Calculated properties

1. tetragonal Li2MgTiO4 (lithium magnesium titanium oxide) (space group I-4m2): HSE06 (remark: doubtful) hole eff. mass (directional harmonic avg.) 1.433 m_0
2. monoclinic Au-Al compound Au8Al(100) (space group C2/m), 4.4 Å film: HSE06 (remark: doubtful) near-Fermi-level density of states (DOS, window half-width ≈ 0.2 eV) 0.270 states/eV per atom
3. tetragonal Mg-Sc-Ag compound Mg4Sc3Ag (space group P4/mmm): PBEsol elastic stiffness c33 61.42 GPa, elastic stiffness c44 51.63 GPa, Poisson's ratio (Voigt–Reuss–Hill average) 0.285, speed of sound (longitudinal, polycrystalline) 5.250 km s⁻¹, transverse acoustic velocity vT in polycrystalline form 2.880 km s⁻¹, elastic-constant Debye temperature TD 344.7 K
4. cubic V-Pt-Ni compound V6PtNi (space group Pm-3), Co incorporated on the Ni sublattice (Co_Ni), 1 in 4: r2SCAN near-Fermi-level density of states (DOS, window half-width ≈ 0.4 eV) 1.170 states/eV per atom
5. rhombohedral RbAmO2F2(11-20) (space group R-3m), 8.5 Å film: LDA+U largest local magnetic moment (spin contribution) 3.474 μ_B
6. cubic Ni6Zn2C (nickel zinc carbide) (space group Fm-3m): PET-OMat-S (machine-learned potential) (remark: without LO-TO splitting) highest Γ-point phonon frequency 657 1/cm
7. orthorhombic Ti-Nb-Sn compound Ti2NbSn(110) (space group Ama2), 4.3 Å film: PBEsol vacuum work function 3.98 eV
8. cubic Sc-Pt-Ag-In compound ScPtAgIn (space group F-43m): r2SCAN near-Fermi-level density of states (DOS, window half-width ≈ 0.2 eV) 0.490 states/eV per atom, average Fermi velocity 6.001 10⁵ m/s
9. BaSr, (10-10) film, about 11 Å thick, with Cs for the outermost Ba: rMS-RPBEl vacuum work function 1.97 eV
10. tetragonal EuIn2Ir4Ge4 (europium indium iridium germanide) (space group I-42m), (001)-oriented surface, 8.7 Å film: PBEsol avg. NN distance rNN 2.506 Å, z_max − z_min of the slab's atomic positions 7.929 Å, closest atom–atom distance 2.356 Å
11. Mn5Si3-type Nb5Si3, Sb incorporated on the Nb sublattice (SbNb) (8-fold site), 1 in 20: r²SCAN+rVV10 substitution energy 3.70 eV
12. tetragonal Cs-Mg-Cd-Bi compound Cs2MgCdBi2 (space group P-4m2), neutral antisite Cd on the Mg sublattice (CdMg), 24-atom cell, from the pure elements: r2SCAN defect formation energy 0.59 eV
13. CdGePAs (space group I212121): PBEsol atomic volume 23.5 Å³/atom
14. Cu2SnCl6 (space group R3), sheet, 1 layer: r²SCAN+rVV10 ionisation energy 6.04 eV
15. tetragonal Mn-Co-Ni compound MnCoNi2 (space group P4/mmm): vdW-DF2 (remark: doubtful: it includes the strain energy of another functional's geometry) E_form 0.06 eV per atom
16. orthorhombic MgCdZn4Te6 (magnesium cadmium zinc telluride) (space group Pmm2): r2SCAN calculated widest DOS gap near the Fermi level EF 1.706 eV, calculated electronic gap between occupied and empty levels 1.706 eV
17. trigonal BaRhSbO6 (space group P312), Pt incorporated on the Rh sublattice (PtRh), 1 in 6: r2SCAN lattice parameter a 5.272 Å, c lattice constant 5.778 Å, doped-site bond distance d_avg, averaged over the 6 nearest neighbours 1.997 Å, atomic volume change ΔΩ/Ω0 0.220 %
18. YbCoO3 (space group Pnma), (100) surface, 10.8 Å film: HSE06 (remark: 4f levels left out) calculated minimum direct energy gap 2.827 eV
19. monoclinic Ga5NPAs3(010) (space group Cm), 5.7 Å film: HSE06 avg. NN distance rNN 2.201 Å, z_max − z_min of the slab's atomic positions 4.509 Å, closest atom–atom distance 1.868 Å
20. ScW (space group P4/nmm), (001) surface, 15.0 Å film: r2SCAN surface formation energy 0.80 J/m^2
21. monoclinic SrLaO4 (strontium lanthanum oxide) (space group Cm): WC near-Fermi-level density of states (DOS, window half-width ≈ 0.2 eV) 1.136 states/eV per atom
22. monoclinic Na2Li2ZrS4 (sodium lithium zirconium sulfide) (space group C2/m): HSE06 calculated density 2.456 g/cc, avg. NN distance rNN 2.487 Å, lattice parameter a 13.31 Å, unit-cell edge length b 3.833 Å, c lattice constant 9.679 Å, interaxial angle β in the conventional cell 130.1 degrees
23. tetragonal Cs4RhO4 (cesium rhodium oxide) (space group I4/m): r²SCAN+D3(BJ) (remark: not the ground state) hole eff. mass (directional harmonic avg.) 4.265 m_0, largest local magnetic moment (spin contribution) 1.473 μ_B
24. NbWS2Te2, neutral W vacancy (VW) in a sheet, 36-atom cell: PBEsol near-Fermi-level density of states (DOS, window half-width ≈ 0.4 eV) 0.481 states/eV per atom